transition-state theory on r²SCAN+rVV10 predicts that the reaction [CH2O3S]H* + RuO4 → [CH2O3S]ORuO2(OH)* at a full inhibitor layer of methanesulfonic acid (bound by MeSO3H + OH* → CH3SO3* + H2O; 3.4 per nm²) on amorphous SiO$_{2}$ film surface with an areal OH density of 4.1/nm² (1.45 nm² cell, gas at 10 Pa) (remark: not checked against measurements; an unconfirmed saddle; one patch of a glass that a learned potential made; the slab has a lower form; with estimated vibrations) has an activation energy of the reaction from the adsorbed state, from the local Arrhenius slope at 250 °C of 1.33 eV, a log10 of the first-order pre-exponential factor for reaction of the adsorbed species in s⁻¹ at 250 °C of 11.5, a log k (base 10, k in s⁻¹) for the surface reaction from the adsorbed state at 250 °C of -1.4, a log10(k_−1/s⁻¹) for the reverse step at 250 °C of -6.9 and a log10 of the reaction probability per impingement at T = 250 °C of -12.5.